DFT results

* amorphous Se0.72As0.21Ge0.07: HSE06 hybrid DFT (remark: a learned potential made the glass) calculated gap without tail states 2.264 eV
* amorphous Te0.58Ge0.35Sb0.07: HSE06 hybrid DFT (remark: a learned potential made the glass) calculated gap without tail states 1.079 eV